When the post-reactive complex for MoOF$_4$ + SiH$_4$ → MoO(SiH$_3$)F$_3$ + HF (silylation, gas phase) (S = 0) is calculated with PW6B95-D3(BJ)//ωB97X-D3(BJ) (remark: not checked against measurements), the H$_{rel}$ (298 K, separated reactants as zero) is 65.5 kJ/mol.
We ran r2SCAN on ZrO$_2$ (polar orthorhombic, No. 29) doped with Gd and Ta on 3.12% and 3.12% of the cation sites respectively (unstressed, disorder represented by a single Zr$_{30}$GdTaO$_{64}$ quasirandom cell) (remark: not checked against measurements) and found that its tr(ε$_∞$)/3 is 5.04.
We ran HSE06 on OH_S substitutional complex in monolayer 1T-HfS$_2$ without substrate (remark: depends on the cell's size; a lower bound, as the guest's own compounds aren't counted; not checked against measurements) and found that its formation energy for q = 0, Hf-rich, with μ_O set by O$_2$ gas and μ_H by H$_2$ gas is -3.98 eV and its formation energy for q = 0, S-rich, with μ_O set by O$_2$ gas and μ_H by H$_2$ gas is -1.32 eV.
We ran PBE0-D3(BJ)//ωB97X-D3(BJ) on gas-phase ligand exchange between SiH$_2$I$_2$ and Al(CH$_3$)$_3$ to form SiH$_2$ICH$_3$ and Al(CH$_3$)$_2$I (remark: not checked against measurements) and found that its reaction enthalpy ΔH$_r$ (298 K) is -89.9 kJ/mol.
We ran transition-state theory on rev-vdW-DF2//r2SCAN+rVV10 on the reaction MoCp2H2 → MoH(C5H5)2* + H* (opening one of the surface's Si-Si bonds; MoCp2H2 = bis(cyclopentadienyl)dihydridomolybdenum) on dimerized Si(100)-(2×1) surface saturated with one H atom per dimer atom (lateral cell area 1.18 nm², under 10 Pa of gas) (remark: this method missed its lab check on sticking probabilities; the product can fall back, so it assumes a further step that takes 1 s) and found that its log₁₀ of the net reaction rate per surface site (s⁻¹) at 150 °C, side reactions ignored is -12.4, its log₁₀ of the net reaction rate per surface site (s⁻¹) at 250 °C, side reactions ignored is -10.5, its log₁₀ of the net reaction rate per surface site (s⁻¹) at 350 °C, side reactions ignored is -10.7 and its log₁₀ of the net reaction rate per surface site (s⁻¹) at 450 °C, side reactions ignored is -11.1.
When the aqueous cleavage of the Si-N bond of Si(NH2)2F-NHSiH3 (a cluster model of silicon nitride) by HF2⁻ (3 further explicit waters, etchant at 1 mol/L, associative path) is calculated with B3LYP-D4/C-PCM (remark: this method missed its lab check; probably overstates the barrier, as another protonated group would leave first; another path, with a much lower barrier, may be taken instead; ωB97M-V's Si-N barriers are far below those from measured etch rates), the increase in Gibbs energy at 25 °C across the pair of points setting the barrier in ωB97M-V is 71.0 kJ/mol.
When the C$_{\mathrm{O}}$–H$_{\mathrm{i}}$ complex in m-HfO$_2$ (charge state -1, at the O site coordinated by 4 Hf at 2.14–2.25 Å) is calculated with r2SCAN (remark: such values missed their lab check), the initial-state O 1s core-level binding energy shift relative to pristine bulk for an atom 3.1 Å from the defect center (3rd highest value among 3 inequivalent site types at that distance) is -0.32 eV, the initial-state O 1s core-level binding energy shift relative to the pristine crystal for an atom 3.1 Å from the defect center (2nd highest value among 3 inequivalent site types at that distance) is -0.26 eV, the initial-state O 1s BE shift vs. pristine bulk (one atom at 3.1 Å from the defect center, highest-valued of 3 distinct environments there) is -0.20 eV, the initial-state O 1s core-level binding energy shift relative to the pristine crystal for an atom 3.2 Å from the defect center is -0.22 eV, the initial-state O 1s core-level binding energy shift relative to the pristine crystal for an atom 4.2 Å from the defect center is -0.30 eV and the initial-state O 1s core-level binding energy shift relative to the pristine crystal for an atom 4.7 Å from the defect center is -0.32 eV.
When [Ni(C$_3$H$_4$N$_2$)$_2$(H$_2$O)$_4$]²⁺ in aqueous solution (octahedral, triplet, ligand bound by 2 ring N, protonated at ring N ×2; ligand, in any protonation state: pyrazole) is calculated with B3LYP-D4/C-PCM with no outer waters, the highest normal-mode frequency (harmonic) is 3826 cm⁻¹.
When the aqueous conversion of [Ru(HO2)(OH)(H2O)4]²⁺ (octahedral, triplet, ligand bound by 1 O, protonated at O) to [Ru(HO2)(OH)(H2O)4]²⁺ (octahedral, singlet, ligand bound by 1 O, protonated at O) (ligand, in any protonation state: peroxide) is calculated with PBE0-D3(BJ)/SMD//B3LYP-D4 with no outer waters (remark: not checked against measurements), the ΔG° at 25 °C is 11.1 kJ/mol.
We ran RPBE on atomic H adsorbed on TiN(111), with a full layer of O in the places of the next N (coverage 1.08 per nm²) (remark: an idealized termination) and found that its shortest adsorbate–surface H–O distance is 0.97 Å.
When Mo(CO)6 on Mo(110) bearing a (2×1) half layer of O at threefold sites (coverage 0.89 per nm², intact) is calculated with rev-vdW-DF2 (remark: at best metastable, as a reacted form is lower in r2SCAN+rVV10), the shortest adsorbate–surface C–Mo distance is 2.04 Å.
We ran HSE06 on a Cr$_{\mathrm{i}}$ center in zinc-blende CdS (F-43m) (remark: a lower state may be missing; this method missed its lab check on levels) and found that its ZPL position for hole capture by a center of charge +1 is 1.12 eV, its relaxation energy E$_{rel}$ (hole capture, initial charge +1) is 0.54 eV, its mean phonon energy ħω for hole capture at q = +1 is 30 meV, its lower-bound Huang-Rhys factor for capture of a hole by the defect with charge +1 is 17.9, its classical energy barrier for hole capture by multiphonon emission at charge +1 is 0.16 eV and its peak emission energy E$_{em}$ for hole capture at charge +1 (if radiative) is 0.58 eV.
We ran RPBE + defect scattering theory on a Cl$_{\mathrm{i}}$ center in PtAl$_2$ (Fm-3m) (remark: not checked against measurements; a host atom left its site as it relaxed) and found that its residual resistivity per atomic percent in the dilute limit is 13.4 μΩ cm per at.%.
When the etch step *Zr + *OH + HCl(g) → *Zr-Cl + H2O(g) (HCl turning OH into H2O) on hydroxylated monoclinic ZrO2(-111), with 2.3 terminal OH, 2.3 bridging OH and 2.3 H2O per nm² (simulation cell of 1.33 nm²) is calculated with r2SCAN+rVV10, the calculated thin-slab energy gap before the reaction step, taking surface states into account is 4.48 eV and the calculated E$_{LUMO}$ − E$_{HOMO}$ of the reacted thin slab (surface states counted, any gas product removed) is 4.44 eV.
When Cu on B's site in cubic BAs (F-43m) (charge -2, no free-carrier scattering, 1e20 defects/cm³) is calculated with PBEsol (partly with r2SCAN force constants) + T-matrix and Boltzmann transport (remark: the same calculation in r2SCAN missed its lab check on dopants that give free carriers), the κ$_{lat}$ at 300 K with the defects modeled as pure mass disorder is 275 W m⁻¹ K⁻¹ and the phonon thermal conductivity at 300 K with defect-induced force-constant changes but no mass difference is 185 W m⁻¹ K⁻¹.
When Pt at the coincidence interface of Cu(111) with bcc Ta(110) (one solute atom per 0.78 nm², matched at 14:10 surface cells, rotated by 10.2°, Ta strained by 3.1% and -2.7%) is calculated with PBEsol (remark: the same calculation in r2SCAN missed its lab check; an idealized interface, with no sites tried inside the Ta; the conductor would break within itself first), the effect of solute on work of separation, per solute atom, Rice-Wang (positive = cohesion-enhancing, negative = embrittling), Cu-side fracture surface carrying the solute is 0.60 eV.
When Cl on the Ni site at the Σ3 (112)[1-10] symmetric tilt grain boundary of CsCl-type NiAl (solute concentration per unit boundary area: 4.98 nm⁻²) is calculated with r2SCAN + Landauer transport (remark: this method missed its lab check on pure metals' clean boundaries), the ΔRA relative to the clean boundary is 1.01 fΩ m², the specific resistance (resistance × area) is 1.30 fΩ m², the average electron reflection coefficient is 57.6 % and the G/A (Landauer) is 0.4423 ×10¹⁵ S/m².
We ran HSE06 on r2SCAN geometries on a Zn atom (neighbours O at 1.90, 1.94, 1.94 and 2.02 Å; nearest metal Zn at 3.07 Å; 2.49 Å from the defect) at interstitial H (charge +1; as a hydroxyl; nearest metals Zn at 2.5 Å, Zn at 2.6 Å, Zn at 2.6 Å, Zn at 2.9 Å and Zn at 3.0 Å) in amorphous In-Ga-Zn oxide (In:Ga:Zn = 1:1:2) (remark: such values missed their lab check; a learned potential made the glass; includes a lasting rearrangement of the glass) and found that its ⁶⁷Zn quadrupolar coupling constant C_Q is 17.4 MHz and its η$_Q$ is 0.16.
When a vacancy of O at the head-to-tail 90° domain wall on (101) in tetragonal PbTiO3 (defect charge +2, position (0.5, 0, 0.5) in the cell of the nonpolar reference structure, wall area per defect 89 Å²) is calculated with r2SCAN+rVV10 (remark: not checked against measurements; the periodic cell distorts the wall's potential step; uncorrected for its images' field, which can attract the wall; a lower bound), the overall migration barrier of the domain wall past the defect in the easier direction is 0.280 eV and the highest overall energy barrier for domain-wall motion past the defect in the harder direction is 0.388 eV.
When vacancy-assisted W migration in Ti$_2$AlN (P6$_3$/mmc) (substitutional on the Al site, paired with V_Al) is calculated with PBEsol on r2SCAN geometries (remark: not checked against measurements), the solute–vacancy binding energy (positive = attractive) is 0.01 eV.
When C on the Si sublattice at the (131) twin in C54 TiSi$_2$ (2.74 solute atoms per nm², with a the shortest axis and c the longest) is calculated with PBEsol + Landauer transport (remark: the same calculation in r2SCAN missed its lab check on pure metals' clean boundaries; may not be converged), the ΔRA relative to the clean boundary is 0.050 fΩ m², the specific resistance (resistance × area) is 1.97 fΩ m², the average electron reflection coefficient is 55.1 % and the G/A (Landauer) is 0.2796 ×10¹⁵ S/m².
When Sb in place of one Ta atom 1.3 Å below the Al-terminated Al3Ta(110) surface (Sb relaxes off the site) is calculated with BEEF-vdW on rescaled rev-vdW-DF2 geometries (remark: the same calculation in rev-vdW-DF2 missed its lab check on pure metals), the ΔE for host + SbH$_3$(g) → host with Sb in place of one Ta + 3/2 H$_2$(g) + Ta(s) is 0.55 eV and the segregation energy relative to the equivalent site 4.0 Å below the surface (negative if this site is favored) is -1.21 eV.
When strontium-doped ZrO$_2$ in the polar Pca2_1 phase, Sr on 6.25% of cation sites with compensating V_O on 3.12% of O sites ((001) film, -2% epitaxial strain, one Zr$_{30}$Sr$_2$O$_{62}$ SQS supercell) is calculated with r2SCAN (remark: not checked against measurements), the ε$_r$^S (static, mean) is 24.6, the static dielectric constant normal to the film at fixed strain is 28.7, the tr(ε$_∞$)/3 is 4.91, the static k value along the long a-axis at fixed strain is 21.2, the ε$_b$ at fixed strain (static) is 23.8 and the static relative permittivity ε$_r$ along the polar c-axis at constant strain is 28.7.
When the gas-phase reaction ZnCl$_2$ + HI → ZnClI + HCl is calculated with PBE0-D3(BJ)//ωB97X-D3(BJ) (remark: the same calculation in ωB97M-V missed its lab check on activation energies), the enthalpy of the singlet transition state relative to the separated reactants at 298 K is -14.9 kJ/mol.
When interstitial H in a Ti$_3$AlC(001)/m-HfO$_2$(001)/Ti$_3$AlC(001) stack (embedded 4.1 Å in the electrode at interface 1, 7.5×10¹³ cm⁻²) is calculated with PBEsol (remark: one site in one model; not checked against measurements), the E^f at E$_F$ of the metal electrode, vs. H$_2$ molecules is -0.22 eV.
We ran scalar-relativistic LDA on an isolated pair of neutral He and Ag atoms (lowest electronic state found, relative to the separate atoms) (remark: not checked against measurements) and found that its interaction energy at a separation of 0.07 Å is 10979.1 eV, its interaction energy at a separation of 0.1 Å is 6373.1 eV, its interaction energy at a separation of 0.125 Å is 4395.0 eV, its interaction energy at a separation of 0.15 Å is 3188.1 eV, its interaction energy at a separation of 0.2 Å is 1879.6 eV and its interaction energy at a separation of 0.25 Å is 1220.9 eV.
When MoBr$_2$(a) → MoBr(a) + Br(a) on Si-terminated t-MoSi$_2$(112) predosed to a coverage of 12.1 O atoms/nm² (in-plane cell area 1.24 nm²) is calculated with harmonic transition-state theory on r2SCAN+rVV10//rev-vdW-DF2 (remark: the same calculation in rev-vdW-DF2 missed its lab check on clean surfaces' barriers; the surface itself rearranges; the layer rearranges into a higher form than its reference, and a lower one may exist; the layer has a lower arrangement that the search missed; the saddle has no imaginary mode on a rigid slab; may include a further rebuilding of the surface; the products may have a lower form, or attract), the lg(k$_{rev}$/s⁻¹) at 300 °C, site-normalised, unit coverages is 3.9.
We ran r2SCAN+rVV10 on an inhibitor layer of acetic acid (bound by AcOH → C2H3O2* + ½ H2) on bare Co(0001) (1.47 nm² cell, 0.7 molecules per nm²) and found that its workfunction is 4.55 eV.
When the reaction O-H* + O-HfCl3* → (O)2HfCl2* + HCl (later ligand exchange; following O-H* + HfCl4 → O-HfCl3* + HCl; the grafted Hf is bonded to one O and one OH of the surface) on OH-terminated amorphous InGaZnO$_4$ (6.9 OH/nm²) (A = 1.16 nm² per surface cell) is calculated with rev-vdW-DF2//r2SCAN+rVV10 (remark: r2SCAN+rVV10 missed its lab check on barriers; a higher saddle may lie on the way; no saddle was found; one patch of a glass that a learned potential made), the E$_a$ is 1.39 eV.
When a Ta$_{\mathrm{Cd}}$ center in wurtzite CdSe (P6$_3$mc) (using elemental reference phases for the atomic chemical potentials) is calculated with r2SCAN+rVV10 with HSE06 band edges (remark: not checked against measurements), the formation energy for E$_F$ in the middle of the band gap is 1.28 eV and the equilibrium charge state for a mid-gap Fermi level is 2 e.
We ran r2SCAN+rVV10 on wurtzite AlN with Lu on 4.17% of the cation sites (stress-free, one quasi-random Al46Lu2N48 cell, single domain) (remark: this method missed its lab check) and found that its piezoelectric coefficient d$_{33}$ is 6.0 pm/V, its piezoelectric coefficient d$_{31}$ is -2.4 pm/V, its piezoelectric coefficient d$_{15}$ is -2.8 pm/V and its piezoelectric strain coefficient d33,f of a laterally clamped film, along c is 4.41 pm/V.
When perovskite-type SrHfO$_3$ (pseudomorphic (110) layer, equibiaxial strain 0%, crystal symmetry P-1) is calculated with r2SCAN+rVV10 (remark: not checked against measurements), the O contribution to the valence band maximum is 0.93, the Hf-projected weight of the conduction band edge is 0.83, the Sr-projected weight of the conduction band edge is 0.11 and the O-projected weight of the conduction band edge is 0.06.